aqueous SiF3-NHSi(CH3)3 + OH⁻ reaction (Si–N cleavage, SiCN cluster model), extra explicit waters: 3, etchant: 1 M, mechanism: associative by ωB97M-V/SMD//B3LYP-D4 (remark: this method missed its lab check) => relative Gibbs energy of the pre-reactive complex (25 °C, separated reactants as zero) 28.3 kJ mol⁻¹, G(TS1) − G(separated reactants) for Si–O bond formation with H transfer at 25 °C 31.6 kJ mol⁻¹, ΔG for forming the first intermediate, an adduct, from the separate reactants at 25 °C -64.3 kJ mol⁻¹, relative free energy of the second transition structure (H transfer) at 25 °C, with the sum of the isolated reactants set to zero -12.0 kJ mol⁻¹, free energy of intermediate 2 (an adduct) with respect to the isolated reactants at 25 °C -20.2 kJ mol⁻¹, Int3 adduct free energy vs. free reactants (25 °C) -39.3 kJ mol⁻¹
Ru2Al3 (I4/mmm), free-standing 1.09 nm diameter [110] nanowire, 30 atoms per repeat, as Al18Ru12 by PBEsol on rescaled r2SCAN geometries (remark: functionals differ widely on its moments; its moments gain little, and may vanish with more k-points) => Fermi-level DOS per atom 0.566 states/(eV atom)
In/Pd(100) (single adatom) by PBEsol (remark: the same calculation in r2SCAN+rVV10 missed its lab check on metal adatoms) => ΔE_ads from the free atom (negative = exothermic) -4.447 eV
SiH(SiH3)F-H + CH3COOOH reaction (Si-H oxidation in water, cluster model of Si), stepwise oxidative pathway, 1 M etchant, 3 added explicit waters by r2SCAN-D4/SMD//B3LYP-D4 (remark: this method missed its lab check; the change with temperature is unreliable) => common logarithm of the transition-state theory (TST) rate per bond per second in 1 molar etchant at 80 °C 5.8
the gas-phase ligand exchange WO2(C2H5)Cl + Zn(C2H5)2 → WO2(C2H5)2 + Zn(C2H5)Cl by ωB97M-V//ωB97X-D3(BJ) (remark: not checked against measurements; DFT didn't confirm the whole path; the saddle lies below the separated products; part of the path wasn't followed, so the barrier may be higher) => 298 K enthalpy of the transition structure on the singlet PES relative to infinitely separated reactants -52.0 kJ mol⁻¹
amorphous In-Ga oxide (In:Ga = 2:1), O atom (bonded to 3 In; 3.81 Å from the defect) at two interstitial H from a split H2 (charge 0; as one H on metal and a hydroxyl; the metals nearest to either H are In at 1.8 Å, Ga at 2.6 Å, In at 2.7 Å, In at 2.7 Å and In at 2.8 Å) by LAK on r2SCAN geometries (remark: such values missed their lab check; a learned potential made the glass) => NQCC C_Q for ¹⁷O 4.90 MHz
gas-phase reaction of Pt(CH3)2(CO) with H2O giving the oxidative-addition product PtH(CH3)2(OH)(CO) by ωB97X-D3(BJ) => Hirshfeld charge of Pt in the first reactant 0.26 e, O–H interatomic distance for the bond undergoing reaction in the second reactant 0.96 angstrom, second-reactant Mayer bond order for the O–H bond that undergoes reaction 1.00, Hirshfeld partial charge on the O atom of the second reactant -0.33 e
low quartz (SiO2), silicon-site gallium paired with oxygen-site sulfur (GaSi–SO), charge 0, spin 1/2, about C1 symmetry, nucleus: O with 2 Si at 1.62 Å, 3.35 Å from the atom with the most spin by DD-PBE0 on HSE06 geometries => a_iso(¹⁷O) -4.99 MHz, ¹⁷O dipolar hyperfine coupling T (A∥ = a_iso + 2T) -1.37 MHz, ¹⁷O quadrupolar coupling constant CQ -5.42 MHz, ∫(ρ↑ − ρ↓) dV over the atom's Voronoi cell 0.011 electrons